Calculated properties

| Formula | Symmetry | System | Theory | Remark | Result | lab value |
|---|---|---|---|---|---|---|
| Ni<sub>6</sub>SnTa | P4/mmm, tetragonal | - | MACE-MPA-0 (machine-learned potential) | without LO-TO splitting | ω<sub>max</sub>(Γ) 246 1/cm | - |
| Ca<sub>2</sub>O<sub>7</sub>P<sub>2</sub> | C2/m, monoclinic | - | DD-RSH-CAM | - | calculated E<sub>g</sub> 9.85 eV | Ca2O7P2 (phase not stated): optical gap = 8.3 eV |
| Ba<sub>2</sub>Cl<sub>6</sub>Sr | P-62m, hexagonal | - | r²SCAN+D3(BJ)-ATM | - | hole eff. mass (directional harmonic avg.) 1.257 m_e | - |
| BiCd<sub>2</sub>O<sub>6</sub>Sb | R-3, rhombohedral | - | PBEsol+U+D3(BJ) | - | calculated E<sub>g</sub> 2.25 eV | - |
| Ge<sub>3</sub>Pd<sub>5</sub>Pt | Amm2, orthorhombic | - | LDA | - | average DOS within approximately ±0.4 eV of the Fermi level 0.228 states/eV per atom; mixing enthalpy with respect to P-62m Pt<sub>2</sub>Ge and P-62m Pd<sub>2</sub>Ge -14.46 meV atom⁻¹ | - |
| CoMnNi<sub>4</sub> | Pmm2, orthorhombic | - | GGA-PBEsol | - | softest optical mode frequency at q = 0 (negative if unstable) 107.4 1/cm | - |
| AgCuSn | P4/nmm, tetragonal | with the lattice vectors of CuInSn | HSE | - | calculated E<sub>g</sub> 0.00 eV | - |
| Al<sub>4</sub>N<sub>3</sub>Sb | Pmm2, orthorhombic | with the lattice vectors of Al<sub>4</sub>N<sub>3</sub>As | GGA-PBEsol | - | calculated E<sub>g</sub> 0.00 eV | - |